Computed values

[PBE] BaTaNb2O6 [Amm2], neutral Nb vacancy, 30-atom cell, from the pure elements (remark: doubtful: it includes the strain energy of another functional's geometry): formation enthalpy = -0.32 eV
[PBE] ordered AlTe0.5Se0.5, substitutional As impurity at the Te site in a sheet, sublattice concentration 1/9 (remark: doubtful): ionization potential (IP) = 5.18 eV
[PBEsol] TiIrSi2 [P21/m], (001) surface, 12.0 Å film: mean density of states in a window of roughly ±0.2 eV centred on E_F = 0.583 states/eV per atom
[LDA] In2GaS4 [P3m1], 2D sheet, number of layers: 1: ΔH_f = -0.60 eV per atom
[HSE06] HfSnS2Se2 [Pm], 2D sheet, number of layers: 1: calculated band-gap energy = 0.20 eV
[WC] fluorite-type cobalt disilicide [Fm-3m]: mean density of states in a window of roughly ±0.4 eV centred on E_F = 0.360 states/eV per atom
[r²SCAN+D3(BJ)] HfSn2S5Se [P3m1], neutral Hf interstitial, 36-atom cell: largest displacement magnitude among host-lattice atoms = 0.355 Å
[PBEsol] ordered In0.6Ga0.4P0.4As0.6 [R3m], neutral vacancy on the Ga sublattice (next to 1 As and 3 P), supercell size: 30 atoms, reference: pure elements (remark: doubtful): formation enthalpy = 2.86 eV
[LDA] tungsten ditelluride (WTe2) [Pmn2_1]: mean density of states in a window of roughly ±0.4 eV centred on E_F = 0.279 states/eV per atom
[SevenNet-0 (machine-learned potential)] ordered Zr0.2Ti0.8N [R-3m]: ΔH_f = -1.74 eV per atom
[PBE] TaMnSi4 (100) surface [C2/m], 7.8 Å thick film: mean nearest-neighbour (NN) spacing = 2.459 Å, geometric slab thickness excluding atomic radii = 6.291 Å, minimum nearest-neighbour distance = 2.378 Å
[PBE] TiNbSi4 [F222], substitutional Zr impurity at the Ti site, sublattice concentration 1/6 (remark: doubtful: it includes the strain energy of another functional's geometry): ΔE_sub = 0.11 eV
[PBE] AuInAsCl [Pmn21]: ΔH_f = -0.18 eV per atom
[r2SCAN] ordered In0.8Ga0.2Sb0.8As0.2 [Imm2]: In4GaAs5–In4GaSb5 mixing energy (Imm2 endmembers as reference) = 22.55 meV/atom
[PBEsol] Fe3NiB2 (110) surface [Fmm2], 3.6 Å thick film: work function = 4.52 eV
[PET-OMAD-S+D3(BJ) (machine-learned potential)] BiSbTe3 [R3m], 2D sheet, number of layers: 3: energy of cleavage = 0.77 J m⁻²
[r2SCAN] KO3Br [R3m] (remark: doubtful): c = 8.197 Å; vs observed: a = 6.014, c = 8.156 Å
[MACE-MPA-0+D3(BJ) (machine-learned potential)] Ga3AlN4 [Cm], (010) surface, 4.7 Å film: surface energy per unit area = 2.16 J m⁻²
[PBE] ordered In0.75Ga0.25P0.5Sb0.5 [Fmm2] (remark: doubtful: it includes the strain energy of another functional's geometry): ΔH_f = -0.15 eV per atom
[revPBE] HfMoN2 [P-6m2], neutral vacancy on the N sublattice, supercell of 36 atoms: mean density of states in a window of roughly ±0.4 eV centred on E_F = 0.458 states/eV per atom
[r2SCAN] HfNbW2C3 (11-20) surface [R3m], 6.3 Å thick film (remark: doubtful: it includes the strain energy of another functional's geometry): surface energy per unit area = 3.02 J m⁻²
[PBE+D3] silver diphosphide (AgP2) [P2_1/c], neutral native P interstitial, 24-atom supercell, P-rich conditions (remark: doubtful: it includes the strain energy of another functional's geometry): formation enthalpy = 2.37 eV
[PBEsol] ordered Zr0.75Ti0.25O2 [I-42m]: cell volume per atom = 10.9 A^3/atom
[PBEsol] ordered Si0.5Ge0.5 [Pmma], neutral vacancy on the Ge sublattice, supercell of 32 atoms: calculated electronic gap between occupied and empty levels = 0.000 eV